Simulation summary

Crystal & Symmetry & Case & Functional & Computed lowest direct bandgap [eV] \\
\hline
CdI2-type HfS$_{2}$ & - & +4.5% shear deformation between [1$\bar{1}$00] and [11$\bar{2}$0] & HSE06+D3(BJ) & 2.609 \\
BeGaAlSe4 & I-4 & - & PBEsol & 1.768 \\
Cs2CaCd2S4 & C2/m & on the lattice of Cs2CaCd2Se4 & B1WC & 2.778 \\
AlBiF$_{6}$ & R$\bar{3}$, No. 148 & external pressure of 8 GPa & r2SCAN & 5.928 \\
TeO3 & R-3c & - & r²SCAN0+SOC & 4.010 \\
YCuGeS$_{4}$ & I$\bar{4}$, No. 82 & - & DD-RSH-CAM & 2.299 \\
PdO2F2 & P-1 & - & evGW@r²SCAN & 3.155 \\
wurtzite Si$_{0.5}$Ge$_{0.5}$ & - & external pressure of 1 GPa & r²SCANh & 1.312 \\